PET-OMat-S (machine-learned potential) gives orthorhombic PtSi(010) (7.3 Å thick film) an E_surf of 1.4 J/m^2.

DFT (PBEsol) gives the (110) surface of half-Heusler LuNiSb in F-43m (8.7 Å film) a ⟨d_NN⟩ of 2.592 Å, a film thickness measured between the outermost atomic centers of 6.769 Å and a min. internuclear distance of 2.524 Å.

HSE06@PBE predicts that a (110) film of HgS (about 10 Å thick) has an ionisation energy of 6.1 eV.

DFT-LDA gives the neutral vacancy in trigonal Te in #154 (biaxial ε_∥ = +1% on (0001), 27 atoms/cell) a largest local magnetic moment (spin contribution) of 0.000 Bohr magnetons.